Computed values

According to PBEsol, the (0001) surface of Rh2O3 [R-3c] (9.2 Å film) has a calculated band gap of 0.43 eV. As measured, bulk Rh2O3 (Rh2O3-I, corundum, R-3c) has an optical gap of 1.22 eV (indirect, weak transition near 830 nm, reflectance). According to PBE, magnesium nickel oxide (Mg₃NiO₄) [Pm3̄m, cubic] (remark: not the ground state; doubtful) has a magnetic moment of 0.15 μB per atom. According to PBE+D3(BJ), a 2D form of ordered W₀.₅Mo₀.₅S₀.₅Se₁.₅ [Cm, monoclinic] (1 layer) has a calculated smallest direct gap of 1.527 eV. According to PBE0@PBE, the (11-20) surface of InAl2BP4 [P3m1] (3.8 Å film) has a calculated smallest direct gap of 2.692 eV. According to PBE, Ag_Au in rubidium gold oxide (Rb₃AuO₂) [R3̄c, rhombohedral] (1 in 4) has a lattice constant a of 8.338 Å, a lattice constant c of 15.72 Å, a mean distance from the doped site to its 2 nearest neighbours of 2.037 Å and a change in volume per atom of -0.074 %. At the PBEsol level, NiAl₃ (nickel trialuminide) [P2₁/m, monoclinic] shows a density of states within about 0.2 eV of the Fermi level of 0.391 states/eV per atom. According to MS2, the (001) surface of CdSbS2Cl [Pnma] (6.4 Å film) has an ionization energy of 5.84 eV. According to SevenNet-0 (machine-learned potential), ordered Cd₀.₅Hg₀.₅S [P3m1, trigonal] has a volume of 26.7 Å³ per atom. At the r2SCAN level, ordered Mg₀.₁₂₅Hg₀.₃₇₅Zn₀.₅S [R3m, rhombohedral] shows an electron effective mass of 0.14 electron masses. According to HSE06@PBE, a neutral Ga-on-In antisite (next to 4 Sb) in In3Ga2P3Sb2 [Cm] (30-atom cell) (remark: doubtful: the step to a band edge, which was taken from another method's bands, may not hold here) has a calculated gap between filled and empty levels of 0.000 eV. At the LDA+U level, Lu2VAsO8 [I-4m2] shows an electron effective mass of 2.11 electron masses. At the r2SCAN level, a neutral H vacancy in Sr2FeH6 [Fm-3m] (36-atom cell, from the pure elements) shows a formation energy of 1.61 eV. At the LDA level, the (1 1 0) surface of CoPd₂Ni intermetallic [Pmmm, orthorhombic] (8.5 Å film) shows a density of states within about 0.2 eV of the Fermi level of 1.476 states/eV per atom, a spin polarisation near the Fermi level of -69.70 % and a largest spin moment on one atom of 1.922 μB. At the r2SCAN level, the (1 1 0) surface of tungsten molybdenum nitride (WMoN) [Imma, orthorhombic] (7.5 Å film) shows a surface energy of 2.86 J/m². At the PBE0@PBE level, a 2D form of ordered Sn₀.₅Si₀.₅P (remark: doubtful) shows an electron affinity of 3.63 eV. According to r2SCAN, the (1 0 0) surface of orthorhombic ruthenium diboride (8.6 Å film) has a surface energy of 2.69 J/m².